First-principles data

normal-density SiO2 continuous random network generated by bond switching, one Ar atom, passing through a ring of 12 Si and 12 O at one periodic cell's bottleneck, centred 2.53 Å from the nearest atom of the undisturbed structure, closest contact 2.74 Å between Ar of the gas and O of the glass by transition-state theory on r²SCAN+rVV10 (remark: this method missed its lab check on average over such films; the glass is a bond-switching model; uncertain by an order of magnitude or more; this model of silica is too open, and so too permeable) => log_10 of the 25 °C dilute-gas permeability through that cell, expressed in mol s⁻¹ m⁻¹ Pa⁻¹ -20.4, log_10 of the 200 °C dilute-gas permeability through that cell, expressed in mol s⁻¹ m⁻¹ Pa⁻¹ -18.0, log_10 of the 400 °C dilute-gas permeability through that cell, expressed in mol s⁻¹ m⁻¹ Pa⁻¹ -16.8, log_10 of the 900 °C dilute-gas permeability through that cell, expressed in mol s⁻¹ m⁻¹ Pa⁻¹ -15.5
organosilicate glass (SiCOH) with CH3/Si = 1/3 (Si30C10O55H30 model), one N2 molecule, bottleneck of one cell, d(center–nearest atom) = 2.17 Å in the unperturbed host, guest–host d_min = 2.44 Å for N···H by transition-state theory on r²SCAN+rVV10 (remark: not checked against measurements; the glass is a bond-switching model; what the saddle joins is unconfirmed; the barrier is only a lower bound for its path; uncertain by an order of magnitude or more; a real film may be far more permeable) => log_10 of the 25 °C dilute-gas permeability through that cell, expressed in mol s⁻¹ m⁻¹ Pa⁻¹ -22.3, log_10 of the 200 °C dilute-gas permeability through that cell, expressed in mol s⁻¹ m⁻¹ Pa⁻¹ -19.5, log_10 of the 400 °C dilute-gas permeability through that cell, expressed in mol s⁻¹ m⁻¹ Pa⁻¹ -18.0
Si4O5N2 (amorphous), one HCl molecule, closest guest–host pair H···O at 2.25 Å, in one cell's bottleneck, bounded by a ring of 6 Si, 1 N and 5 O and centred 1.93 Å from the nearest atom of the glass without the guest by transition-state theory on r²SCAN+rVV10 (remark: not checked against measurements; a learned potential made the glass; for the intact gas, which may also react with the glass; uncertain by an order of magnitude or more; a real film may be far more permeable) => log_10 of the 25 °C dilute-gas permeability through that cell, expressed in mol s⁻¹ m⁻¹ Pa⁻¹ -55.7, log_10 of the 200 °C dilute-gas permeability through that cell, expressed in mol s⁻¹ m⁻¹ Pa⁻¹ -40.7, log_10 of the 400 °C dilute-gas permeability through that cell, expressed in mol s⁻¹ m⁻¹ Pa⁻¹ -33.0, log_10 of the 900 °C dilute-gas permeability through that cell, expressed in mol s⁻¹ m⁻¹ Pa⁻¹ -25.2
methyl-terminated OSG (SiCOH) with Me/Si ≈ 0.67 (Si27C18O45H54 cell), one Kr atom by transition-state theory on PBE0-D3(BJ) on r²SCAN+rVV10 geometries (remark: not checked against measurements; the glass is a bond-switching model; uncertain by an order of magnitude or more; a real film may be far more permeable; in some cells one of the path's saddles is unconfirmed, so the barrier may be too low) => base-10 logarithm of the dilute-gas permeability P in mol/(m s Pa) at 25 °C, median across 5 cells -18.8, base-10 logarithm of the dilute-gas permeability P in mol/(m s Pa) at 200 °C, median across 5 cells -17.0, base-10 logarithm of the dilute-gas permeability P in mol/(m s Pa) at 400 °C, median across 5 cells -16.1
borophosphosilicate glass with a 3:2:14 molar ratio of boron to phosphorus to silicon (model composition Si28B6P4O75), one NH3 molecule, in the ring of 5 Si, 1 B, 1 P and 7 O atoms forming one cell's bottleneck, centered 2.14 Å from the closest atom of the undeformed glass, with a closest contact of 2.12 Å between H and O by transition-state theory on r²SCAN+rVV10 (remark: not checked against measurements; the glass is a bond-switching model; may hold only below about 10^-1 Pa; a lower path may be missing; uncertain by an order of magnitude or more; a real film may be far more permeable) => log_10 of the 25 °C dilute-gas permeability through that cell, expressed in mol s⁻¹ m⁻¹ Pa⁻¹ -22.3
hydrogenated amorphous carbon (a-C:H) with 36% H (modelled as C96H54), one triplet O2 molecule, at one cell's bottleneck, in a ring of 23 C atoms, centred 1.54 Å from the nearest atom of the undisturbed glass, closest contact O to H 2.02 Å by transition-state theory on r²SCAN+rVV10 (remark: not checked against measurements; the glass is a bond-switching model; the search can miss sites where the gas takes an electron or reacts; may hold only below about 10^5 Pa; the top is approximate, as no saddle converged; uncertain by an order of magnitude or more; a real film may be far more permeable) => log_10 of the 25 °C dilute-gas permeability through that cell, expressed in mol s⁻¹ m⁻¹ Pa⁻¹ -37.4
SiBCN (amorphous, 8 at% H, model formula Si28B24N54C8H10), one N2 molecule, bottleneck in one amorphous cell, ringed by 8 Si, 3 B and 11 N atoms, centred 1.91 Å from the closest atom of the unperturbed matrix, shortest contact d(N–H) = 2.21 Å by transition-state theory on r²SCAN+rVV10 (remark: not checked against measurements; the glass is a bond-switching model; for the intact gas, which may also react with the glass; uncertain by an order of magnitude or more; a real film may be far more permeable) => log_10 of the 25 °C dilute-gas permeability through that cell, expressed in mol s⁻¹ m⁻¹ Pa⁻¹ -36.2, log_10 of the 200 °C dilute-gas permeability through that cell, expressed in mol s⁻¹ m⁻¹ Pa⁻¹ -28.4, log_10 of the 400 °C dilute-gas permeability through that cell, expressed in mol s⁻¹ m⁻¹ Pa⁻¹ -24.5
hydrogenated amorphous silicon carbide (SiC:H) with 42% H (modelled as Si40C44H60), one H2O molecule by transition-state theory on rev-vdW-DF2 on r²SCAN+rVV10 geometries (remark: not checked against measurements; the glass is a bond-switching model; may hold only below about 10^5 Pa; uncertain by an order of magnitude or more; a real film may be far more permeable; in some cells a lower path may be missing, or what the saddle joins is unconfirmed, or the barrier is only a lower bound for its path) => base-10 logarithm of the dilute-gas permeability P in mol/(m s Pa) at 25 °C, median across 5 cells -34.9
amorphous silicon oxycarbide with 9% C and no H (modelled as Si42C10O64), one Xe atom by transition-state theory on PBE0-D3(BJ) on r²SCAN+rVV10 geometries (remark: not checked against measurements; the glass is a bond-switching model; uncertain by an order of magnitude or more; a real film may be far more permeable; in some cells the top is approximate, as no saddle converged) => base-10 logarithm of the dilute-gas permeability P in mol/(m s Pa) at 200 °C, median across 5 cells -34.8, base-10 logarithm of the dilute-gas permeability P in mol/(m s Pa) at 400 °C, median across 5 cells -28.7, base-10 logarithm of the dilute-gas permeability P in mol/(m s Pa) at 900 °C, median across 5 cells -22.5
amorphous Si2N2O, one Ar atom, at one cell's bottleneck, in a ring of 6 Si, 5 N and 1 O atoms, centred 1.82 Å from the nearest atom of the undisturbed glass, closest contact Ar to N 2.39 Å by transition-state theory on r²SCAN+rVV10 (remark: not checked against measurements; a learned potential made the glass; uncertain by an order of magnitude or more; a real film may be far more permeable) => log_10 of the 25 °C dilute-gas permeability through that cell, expressed in mol s⁻¹ m⁻¹ Pa⁻¹ -92.2, log_10 of the 200 °C dilute-gas permeability through that cell, expressed in mol s⁻¹ m⁻¹ Pa⁻¹ -63.4, log_10 of the 400 °C dilute-gas permeability through that cell, expressed in mol s⁻¹ m⁻¹ Pa⁻¹ -48.9, log_10 of the 900 °C dilute-gas permeability through that cell, expressed in mol s⁻¹ m⁻¹ Pa⁻¹ -34.2
hydrogenated amorphous SiCN with 39 atomic percent hydrogen (simulated as Si36N22C28H54), one Ar atom by transition-state theory on r²SCAN+rVV10 (remark: not checked against measurements; the glass is a bond-switching model; uncertain by an order of magnitude or more; a real film may be far more permeable; in some cells the top is approximate, as no saddle converged) => base-10 logarithm of the dilute-gas permeability P in mol/(m s Pa) at 25 °C, median across 5 cells -24.5, base-10 logarithm of the dilute-gas permeability P in mol/(m s Pa) at 200 °C, median across 5 cells -20.6, base-10 logarithm of the dilute-gas permeability P in mol/(m s Pa) at 400 °C, median across 5 cells -18.7
amorphous SiO2 with one OH group to six Si (modelled as Si36O75H6), one triplet O2 molecule, at one cell's bottleneck, centred 0.63 Å from the nearest atom of the undisturbed glass, closest contact O to H 1.97 Å by transition-state theory on r²SCAN+rVV10 (remark: not checked against measurements; the glass is a bond-switching model; the search can miss sites where the gas takes an electron or reacts; uncertain by an order of magnitude or more; a real film may be far more permeable) => log_10 of the 25 °C dilute-gas permeability through that cell, expressed in mol s⁻¹ m⁻¹ Pa⁻¹ -26.8, log_10 of the 200 °C dilute-gas permeability through that cell, expressed in mol s⁻¹ m⁻¹ Pa⁻¹ -22.3, log_10 of the 400 °C dilute-gas permeability through that cell, expressed in mol s⁻¹ m⁻¹ Pa⁻¹ -19.9
OSG (SiCOH) with a Si-CH2-Si to Si-O-Si ratio of 1:3 (Si32C16O48H32 cell), one Kr atom, at the bottleneck in one glass model, encircled by 12 Si, 3 C and 9 O atoms, centred 1.58 Å from the closest atom of the undistorted host, tightest contact 2.45 Å from guest Kr to host H by transition-state theory on r²SCAN+rVV10 (remark: not checked against measurements; the glass is a bond-switching model; may hold only below about 10^5 Pa; uncertain by an order of magnitude or more; a real film may be far more permeable) => log_10 of the 25 °C dilute-gas permeability through that cell, expressed in mol s⁻¹ m⁻¹ Pa⁻¹ -22.6